* Nb2CSe2, Si-for-C substitution in a sheet, 1/9 substitution: r²SCAN density of electronic states g(E) within roughly 0.4 eV on either side of the Fermi level 0.202 states/eV per atom
* AuPd4Pt3 in No. 12, neutral Au on the Pt site (next to 8 Pd and 4 Pt), supercell size: 32 atoms: OFR2 density of electronic states g(E) within roughly 0.4 eV on either side of the Fermi level 1.476 states/eV per atom